{"formula": "TaNbMo4P6", "sg": "Cm", "xc": "DFT-r2SCAN", "shortest Mo–X distance (X in the first shell) [Å]": 2.453, "longest Mo bond length in the first coordination shell [Å]": 2.493}
{"formula": "Ta2NbMoC4", "sg": "C2/m, #12", "xc": "DFT-PBEsol", "shortest Mo–X distance (X in the first shell) [Å]": 2.210, "longest Mo bond length in the first coordination shell [Å]": 2.221}
{"formula": "MoReS4", "sg": "Pm, #6", "xc": "PBE+D3(BJ)", "shortest Mo–X distance (X in the first shell) [Å]": 2.398, "longest Mo bond length in the first coordination shell [Å]": 2.443}
{"formula": "Mo2SeTe3", "sg": "P21/m, #11", "xc": "r²SCAN+D3(BJ)", "shortest Mo–X distance (X in the first shell) [Å]": 2.509, "longest Mo bond length in the first coordination shell [Å]": 2.862}
{"formula": "NbW2Mo", "sg": "Pm, #6", "xc": "DFT-r2SCAN", "shortest Mo–X distance (X in the first shell) [Å]": 2.755, "longest Mo bond length in the first coordination shell [Å]": 2.793}
{"formula": "WMoO6", "sg": "P4mm, #99", "case": "+1% biaxial strain parallel to (001)", "xc": "DFT-PBEsol", "remark": "doubtful", "shortest Mo–X distance (X in the first shell) [Å]": 1.704}
{"formula": "Mo3Al8", "sg": "C2/m, #12", "xc": "DFT-r2SCAN", "shortest Mo–X distance (X in the first shell) [Å]": 2.543, "longest Mo bond length in the first coordination shell [Å]": 2.981}
{"formula": "W3MoS2Te6", "sg": "Pm, #6", "xc": "PBE+D3(BJ)", "shortest Mo–X distance (X in the first shell) [Å]": 2.415, "longest Mo bond length in the first coordination shell [Å]": 2.820}
{"formula": "NbMoGe2Si2", "sg": "Pm, #6", "xc": "DFT-r2SCAN", "shortest Mo–X distance (X in the first shell) [Å]": 2.551, "longest Mo bond length in the first coordination shell [Å]": 2.767}
{"formula": "WMoS3Se", "sg": "Cm, #8", "xc": "r²SCAN+D3(BJ)", "shortest Mo–X distance (X in the first shell) [Å]": 2.402, "longest Mo bond length in the first coordination shell [Å]": 2.528}
{"formula": "WMo3Se3Te5", "sg": "Pm", "xc": "r²SCAN+D3(BJ)", "shortest Mo–X distance (X in the first shell) [Å]": 2.605, "longest Mo bond length in the first coordination shell [Å]": 2.903}
{"formula": "WMo7", "sg": "P2/m, #10", "xc": "DFT-PBE", "shortest Mo–X distance (X in the first shell) [Å]": 2.738, "longest Mo bond length in the first coordination shell [Å]": 2.744}